Simulation summary

| formula | space group | system | functional | remark | result |
|---|---|---|---|---|---|
| RhAl (rhodium aluminide) | Pm-3m | Fe incorporated on the Rh sublattice (Fe_Rh), rich limits set by the pure elements or spontaneous vacancies, ignoring other compounds | optB86b-vdW on r2SCAN geometries | not checked against measurements | Fe impurity formation energy in the Rh-rich limit, referenced to bulk Fe 1.09 eV; Fe impurity formation energy in the Al-rich limit, referenced to bulk Fe -0.64 eV |
| Mo interstitial in a-Ge2As3Se5 | - | charge +3, Fermi level at mid-gap, mean over cells' lowest sites | r²SCAN | not checked against measurements; a learned potential made the glass; the guest binds to a flaw of the glass in some cells | insertion energy relative to bulk Mo 1.85 eV; solution energy relative to an isolated Mo atom -3.76 eV |
| NbSi2 (niobium disilicide) | P6222 | Fe incorporated on the Si sublattice (Fe_Si) | r²SCAN | not checked against measurements | dissolution energy of Fe with elemental bulk Fe and Si as reference states 1.48 eV |
| TiSi2 (titanium disilicide) | Cmcm | B at an interstitial site (B_i), most stable site, B next to 3 Si and 2 Ti, B taken from B2H6 with release of H2 | PBEsol on rescaled r2SCAN geometries | not checked against measurements | heat of solution without zero-point correction 2.35 eV; ΔE_sol (with r2SCAN ZPE correction) 2.05 eV |
| NiSi2 (nickel disilicide) | Fm-3m | Pt incorporated on the Ni sublattice (Pt_Ni) | RPBE on r2SCAN geometries | not checked against measurements | dissolution energy of Pt with elemental bulk Pt and Ni as reference states -0.05 eV |
| TaN (tantalum mononitride) | P-62m | Sn incorporated on the N sublattice (Sn_N), rich limits set by the pure elements or spontaneous vacancies, ignoring other compounds | PBEsol on r2SCAN geometries | not checked against measurements; may not be converged with the cell's size | Sn impurity formation energy in the Ta-rich limit, referenced to bulk Sn 8.67 eV; Sn impurity formation energy in the N-rich limit, referenced to bulk Sn 11.36 eV |
| Ti interstitial in a-HfAl2O5 | - | charge +4, Fermi level at mid-gap, mean over cells' lowest sites | HSE06 on r2SCAN geometries | not checked against measurements; a learned potential made the glass; the glass settled further in some cells | solution energy relative to an isolated Ti atom -8.12 eV |
| amorphous La2Si2O7 network | - | one Kr atom, at one cell's lowest site, centred 2.49 Å from the nearest atom of the undisturbed glass, closest contact Kr to O 2.70 Å | r2SCAN+rVV10 | not checked against measurements; a learned potential made the glass | E_sol (vs. free gas, < 0 if bound) 1.09 eV; ZPE term in the dissolution energy 0.03 eV |
| ZrB2 (zirconium diboride) | P6/mmm | Pd incorporated on the Zr sublattice (Pd_Zr) | optB86b-vdW on r2SCAN geometries | not checked against measurements; may not be converged with the cell's size | dissolution energy of Pd with elemental bulk Pd and Zr as reference states 5.01 eV |
| Ge interstitial in a-Ti35Al15N50 | - | relaxed from the largest voids, mean over sites | r²SCAN | not checked against measurements; a learned potential made the glass | insertion energy relative to bulk Ge 1.46 eV |
| Mo3Si | Pm-3n | K on Mo's site, rich limits set by the pure elements or spontaneous vacancies, ignoring other compounds | r²SCAN | not checked against measurements | K impurity formation energy in the Mo-rich limit, referenced to bulk K 6.65 eV; K impurity formation energy in the Si-rich limit, referenced to bulk K 6.21 eV |
| La interstitial in a-Y2Si2O7 | - | charge +1, Fermi level at mid-gap, mean over cells' lowest sites | PBEsol on r2SCAN geometries | not checked against measurements; a learned potential made the glass | insertion energy relative to bulk La -2.55 eV; solution energy relative to an isolated La atom -7.29 eV |
| IrO2 | P42/mnm | N trapped at a vacancy of O, N next to 3 Ir and 1 O, including the vacancy's formation, N taken from N2 gas, removed O referred to the pure element | r²SCAN | not checked against measurements | heat of solution without zero-point correction 1.94 eV; E_sol (with ZPE) 1.99 eV |
| Sc dissolved interstitially in amorphous silicon nitride SiN:H with 20% H | - | charge 0, mean over cells' lowest sites | PBEsol on r2SCAN geometries | not checked against measurements; the glass is a bond-switching model; the guest binds to a flaw of the glass in some cells | insertion energy relative to bulk Sc -0.80 eV; solution energy relative to an isolated Sc atom -5.33 eV |
| Ti interstitial in a-Si2N2O | - | charge +3, Fermi level at mid-gap, mean over cells' lowest sites | r²SCAN | not checked against measurements; a learned potential made the glass; the guest binds to a flaw of the glass in some cells | insertion energy relative to bulk Ti 2.74 eV; solution energy relative to an isolated Ti atom -1.90 eV |
| amorphous La2O3 network | - | one He atom, at one cell's lowest site, centred 2.63 Å from the nearest atom of the undisturbed glass, closest contact He to O 2.67 Å | r2SCAN on r2SCAN+rVV10 geometries | not checked against measurements; a learned potential made the glass; a structure isn't fully relaxed | E_sol (vs. free gas, < 0 if bound) 0.14 eV |
| WC (tungsten carbide) | P-6m2 | argon trapped by the tungsten vacancy, Ar next to 6 C and 7 W, including the vacancy's formation, Ar taken from Ar gas, removed W referred to the pure element | PBEsol on rescaled r2SCAN geometries | not checked against measurements | heat of solution without zero-point correction 13.55 eV; ΔE_sol (with r2SCAN ZPE correction) 13.60 eV |
| ScAl | Pm-3m | Au on Sc's site, rich limits set by the pure elements or spontaneous vacancies, ignoring other compounds | PBEsol on r2SCAN geometries | not checked against measurements | Au impurity formation energy in the Sc-rich limit, referenced to bulk Au 0.28 eV; Au impurity formation energy in the Al-rich limit, referenced to bulk Au -0.65 eV |
| Zn interstitial in a-ZrSiO4 | - | charge +2, Fermi level at mid-gap, mean over cells' lowest sites | r2SCAN+rVV10 on r2SCAN geometries | not checked against measurements; a learned potential made the glass | insertion energy relative to bulk Zn -0.93 eV; solution energy relative to an isolated Zn atom -2.61 eV |
| borosilicate glass (Si30B8O72 model, Si:B = 15:4) | - | one triplet O2 molecule, at one cell's lowest site, centred 3.13 Å from the nearest atom of the undisturbed glass, closest contact O to B 3.00 Å | r2SCAN on r2SCAN+rVV10 geometries | not checked against measurements; the glass is a bond-switching model; the search can miss sites where the gas takes an electron or reacts | E_sol (vs. free gas, < 0 if bound) -0.11 eV |
| CoSi2 | Fm-3m | Ga on Si's site | RPBE on r2SCAN geometries | not checked against measurements | dissolution energy of Ga with elemental bulk Ga and Si as reference states 0.71 eV |
| TaC | Fm-3m | P trapped at a vacancy of Ta, P next to 3 C, including the vacancy's formation, P taken from P2 gas, removed Ta referred to the pure element | r²SCAN | not checked against measurements | heat of solution without zero-point correction 3.68 eV; E_sol (with ZPE) 3.72 eV |
| TiB2 (titanium diboride) | P6/mmm | Sn at an interstitial site (Sn_i) | PBEsol on r2SCAN geometries | not checked against measurements; may not be converged with the cell's size; it pushes an atom of B off its site | heat of solution of Sn from bulk tin 13.67 eV |
| Zn interstitial in a-HfO2 | - | charge 0, mean over cells' lowest sites | r²SCAN | not checked against measurements; a learned potential made the glass; charge or spin leaves the guest in some cells; the glass settled further in some cells | insertion energy relative to bulk Zn 1.79 eV; solution energy relative to an isolated Zn atom 0.31 eV |